First-principles data

| formula | symmetry | theory | result |
|---|---|---|---|
| YLa3Sr3Te8 | No. 166 | r2SCAN+rVV10 | density of electronic states at ε_F 0.35 per eV per atom |
| SrLa2Rh4As4 | Pmmm | DFT (r2SCAN) | La quadrupolar coupling constant C_Q (absolute value) 20.1 MHz; position of the highest-frequency peak in the lanthanum NQR spectrum 4.30 MHz |
| AlGaN2 | No. 156 | DFT (r2SCAN) | hole effective mass m_h* in the (001) plane 1.3 m0; m_h* (∥ c) 3.5 m0 |
| double perovskite BiYSr2O6 | - | r2SCAN with spin–orbit coupling | energy separation of the spin-split valence bands 0.00 meV; VB spin-splitting coefficient α 0.00 eV Å; magnitude of the conduction-band spin splitting 0.00 meV; SOC-induced spin-splitting parameter α (conduction band) 0.00 eV Å |
| Ba5Pt2Au | Cmcm | DFT (r2SCAN) | ΔE_f -0.68 eV atom⁻¹ |
| Sn4Cu4La3 | No. 71 | DFT (r2SCAN) | perceptual lightness L* 76; redness (a*) 0.00; yellowness (b*) -1; C* (CIELAB color) 1 |
| C6H7NS | No. 7 | hybrid DFT (HSE06) | calculated bandgap energy 3.67 eV |
| Au2PtMg6 | No. 71 | DFT (r2SCAN) | real part of the dielectric constant at a wavelength of 633 nm -19; ε″(633 nm) 12 |
| PdPt4Cu | P4/mmm | DFT (r2SCAN) | perceptual lightness L* 88; redness (a*) 0.00; yellowness (b*) 5; C* (CIELAB color) 5 |
| Cu3TiO4 | P2/m | r2SCAN+U | 44 component of the elastic stiffness tensor in Voigt notation 21.0 GPa; 55 component of the elastic stiffness tensor in Voigt notation 25.4 GPa; 66 component of the elastic stiffness tensor in Voigt notation 37.9 GPa; 15 component of the elastic stiffness tensor in Voigt notation 3.7 GPa; 25 component of the elastic stiffness tensor in Voigt notation -9.3 GPa; 35 component of the elastic stiffness tensor in Voigt notation -44.2 GPa |
| Cu5Mg | No. 65 | DFT (r2SCAN) | minimum Cu–Cu interatomic distance 2.51 Å; Mg–Cu nearest-neighbor distance 2.61 Å |
| Mg2PdZn5 | I4/mmm | DFT (r2SCAN) | 11 component of the elastic stiffness tensor in Voigt notation 144 GPa; 12 component of the elastic stiffness tensor in Voigt notation 45.3 GPa; 13 component of the elastic stiffness tensor in Voigt notation 71.8 GPa; 33 component of the elastic stiffness tensor in Voigt notation 109 GPa; 44 component of the elastic stiffness tensor in Voigt notation 46.2 GPa; 66 component of the elastic stiffness tensor in Voigt notation 0.9 GPa |